DFT results

Q: What does DD-RSH-CAM give for rock-salt magnesium oxide (+1.5% axial strain in the [111] direction)?
A: The computed Eg^dir is 8.307 eV.
In experiments on unstrained MgO (magnesia, Fm-3m), the band gap is 7.8 eV.

Task: estimate the vdW-DF3-opt2 result for Sn3MgO4 [Amm2].
Answer: computed Eg^dir 2.065 eV